1. ZrGeTe3Se (P21/m), temperature: 300, carriers: holes, doping: 18: AMSET in r²SCAN with spin-orbit coupling AMSET-calculated thermoelectric power at a hole density of 10¹⁸ cm⁻³ and 300 K 414 uV/K